[r2SCAN] SnZnPdIr (I4̄m2, No. 119): real relative permittivity (n² − k²) at 633 nm = -0.99, imaginary part of the dielectric constant at a wavelength of 633 nm = 12
[r2SCAN] Pt2B (Pnnm): real relative permittivity (n² − k²) at 633 nm = 4.2, imaginary part of the dielectric constant at a wavelength of 633 nm = 16
[r2SCAN] Ga₅Ag₂Ca (Immm, No. 71): real relative permittivity (n² − k²) at 633 nm = -17, imaginary part of the dielectric constant at a wavelength of 633 nm = 33
[r2SCAN] CaMgIn5 (P4/mmm): real relative permittivity (n² − k²) at 633 nm = -21, imaginary part of the dielectric constant at a wavelength of 633 nm = 15
[r2SCAN+rVV10] Bi₄AgRh₃Ba₂ (P4̄m2, No. 115): real relative permittivity (n² − k²) at 633 nm = -3.1, imaginary part of the dielectric constant at a wavelength of 633 nm = 9.0
[r2SCAN] Zn5Ga (P-62m): real relative permittivity (n² − k²) at 633 nm = -19, imaginary part of the dielectric constant at a wavelength of 633 nm = 59
[r2SCAN] Sn₂AlGaSr₃ (Imm2, No. 44): real relative permittivity (n² − k²) at 633 nm = 11, imaginary part of the dielectric constant at a wavelength of 633 nm = 16
[r2SCAN] ZnSr₂GeSi₂ (P6₃/mmc, No. 194): real relative permittivity (n² − k²) at 633 nm = 6.0, imaginary part of the dielectric constant at a wavelength of 633 nm = 12